{"formula": "Hf₃Co₂CuInSb₂", "sg": "No. 156", "xc": "r²SCAN", "formation energy from the elements [eV atom⁻¹]": -0.52}
{"formula": "KTlLa₄O₄Te₃", "sg": "No. 123", "xc": "r²SCAN", "theoretical electronic band gap [eV]": 0.00}
{"formula": "Li₃CdAsSe", "sg": "No. 166", "xc": "HSE06", "theoretical electronic band gap [eV]": 1.78}
{"formula": "TlLuO₂", "sg": "No. 166", "xc": "r2SCAN+rVV10", "theoretical electronic band gap [eV]": 1.32}
{"formula": "InTaF₆", "sg": "No. 13", "xc": "r²SCAN", "magnetization M [μB per atom]": 0.00}
{"formula": "PbSi₂O₅", "sg": "No. 62", "xc": "r²SCAN", "formation energy from the elements [eV atom⁻¹]": -2.58}
{"formula": "LiMg₇Hg₂₃BS₃₂", "sg": "No. 1", "xc": "HSEsol", "formation energy from the elements [eV atom⁻¹]": -0.57}
{"formula": "Li2MoO4", "sg": "R-3", "case": "neutral O vacancy, O-rich", "xc": "r²SCAN", "E_form [eV]": 5.29}
{"formula": "BeGeN₂", "sg": "No. 26", "xc": "HSE06", "magnetization M [μB per atom]": 0.00}
{"formula": "Mg₁₆Hf₁₆PN₃₁", "sg": "No. 42", "xc": "r2SCANh", "theoretical electronic band gap [eV]": 1.53}
{"formula": "Ni₁₃Pt₈Si₂B₆", "sg": "No. 225", "xc": "r²SCAN", "remark": "the magnetic order is undecided", "maximum atomic magnetic moment μ_max [Bohr magnetons]": 0.79, "μ_0M [T]": 0.00, "magnitude of the spin polarisation P at the Fermi energy [%]": 0.00, "energy by which FM order is favored over the best competing order [meV per magnetic atom]": -2}
{"formula": "LaBiO₃", "sg": "No. 12", "xc": "r2SCAN+U", "formation energy from the elements [eV atom⁻¹]": -2.60}
{"formula": "Cu₃ZnAlSnO₆", "sg": "No. 5", "xc": "HSE06", "theoretical electronic band gap [eV]": 2.37}
{"formula": "NiTe₃(011)", "sg": "No. 58", "case": "spin-paired calculation", "xc": "r2SCAN+rVV10", "work function φ [eV]": 4.89}
{"formula": "Ti₄Ge₃Si", "sg": "No. 11", "xc": "r²SCAN", "magnetization M [μB per atom]": 0.00}
{"formula": "NbFeSn", "sg": "Pnma", "case": "(101) surface", "xc": "r²SCAN", "work function φ [eV]": 4.34}
{"formula": "hafnium oxysulfide (HfOS)", "sg": "No. 129", "xc": "r²SCAN", "formation energy from the elements [eV atom⁻¹]": -2.75}
{"formula": "Th₄Ir₃(110)", "sg": "No. 220", "xc": "r²SCAN", "γ_surf [J m⁻²]": 1.20}
{"formula": "gadolinium indate (GdInO₃)", "sg": "No. 185", "case": "(112̄0) surface plane", "xc": "r²SCAN", "valence band maximum below the vacuum level [eV]": 5.86}
{"formula": "Ra3(AsO4)2", "sg": "R-3m", "xc": "r²SCAN", "shear modulus [GPa]": 32, "Young modulus [GPa]": 84}
{"formula": "Hg₂₆O₂₅(O₃)", "sg": "No. 5", "xc": "HSE06", "formation energy from the elements [eV atom⁻¹]": -0.24}
{"formula": "KCuIr₂O₆", "sg": "No. 162", "xc": "r²SCAN", "formation energy from the elements [eV atom⁻¹]": -0.96}
{"formula": "ZnBeO2", "sg": "P41212", "xc": "HSE06", "volume [Å³ per atom]": 9.3}
{"formula": "AgZnAlTe₃", "sg": "No. 20", "case": "carriers: holes", "xc": "HSE06 with spin-orbit coupling where it matters, at 300 K", "m*_DOS,h (HSE06) [m_e]": 0.45}